Simulation summary

* Zr2AgCuSi4 (space group P-4m2), +1% uniaxial deformation along [110]: LDA DOS within ~0.2 eV of E_F 0.394 states/eV per atom, ΔE vs. the undeformed cell 1.272 meV per atom, uniaxial stress σ (positive in tension) 2.459 GPa
* NaNbO3 (space group R3m): rSCAN electron effective mass 0.77 m_e
* Li2AuSb (space group F-43m): r2SCAN DOS within ~0.2 eV of E_F 0.051 states/eV per atom
* PbSiCSn (space group R3m): PET-OMAD-S (machine-learned potential) (remark: doubtful: it includes the strain energy of another functional's geometry) formation energy 0.5 eV/atom